1. lutetium and niobium co-doped Hf0.5Zr0.5O2, monoclinic P21/c polymorph, 12.5% and 12.5% of cation sites respectively, unstressed, disorder represented by a single Hf12Zr12Lu4Nb4O64 quasirandom cell: r2SCAN mean static permittivity (at fixed strain) 20.2, lowest principal static permittivity (at fixed strain) 16.3, middle principal static permittivity (at fixed strain) 21.1, highest principal static permittivity (at fixed strain) 23.2